| compound | system | functional | remark | result |
|---|---|---|---|---|
| gaseous Br2 | name: bromine | binary-encounter-Bethe (BEB) theory on G0W0 levels//ωB97X-D3(BJ) | this method missed its lab check | peak total electron-impact ionisation cross-section 8.47 Å² |
| gaseous AsH2(SiH3) | name: (silyl)arsine | binary-encounter-Bethe (BEB) theory on G0W0 levels//ωB97X-D3(BJ) | this method missed its lab check | peak total electron-impact ionisation cross-section 9.87 Å² |
| gaseous [InF3]2 | name: indium trifluoride dimer | binary-encounter-Bethe (BEB) theory on G0W0 levels//ωB97X-D3(BJ) | this method missed its lab check | peak total electron-impact ionisation cross-section 14.3 Å² |
| gaseous Cu(OH)(iPr-amd) | name: (N,N'-diisopropylacetamidinato)(hydroxo)copper | binary-encounter-Bethe (BEB) theory on Hartree-Fock orbitals with an ωB97M-V threshold | not checked against measurements | peak total electron-impact ionisation cross-section 27.5 Å²; electron energy at the peak of the ionisation cross section 83 eV |
| gaseous Co(NH2)2 | name: diamidocobalt | binary-encounter-Bethe (BEB) theory on G0W0 levels//ωB97X-D3(BJ) | not checked against measurements | peak total electron-impact ionisation cross-section 10.0 Å²; electron energy at the peak of the ionisation cross section 84 eV |
| gaseous SiCl2 | name: silicon dichloride | binary-encounter-Bethe (BEB) theory on G0W0 levels//ωB97X-D3(BJ) | this method missed its lab check | peak total electron-impact ionisation cross-section 10.2 Å² |
| gaseous S2F10 | name: disulfur decafluoride | binary-encounter-Bethe (BEB) theory on G0W0 levels//ωB97X-D3(BJ) | this method missed its lab check | peak total electron-impact ionisation cross-section 16.3 Å² |
| gaseous SiI(OMe)3 | name: iodotrimethoxysilane | binary-encounter-Bethe (BEB) theory on Hartree-Fock orbitals with an ωB97M-V threshold | this method missed its lab check | peak total electron-impact ionisation cross-section 19.7 Å² |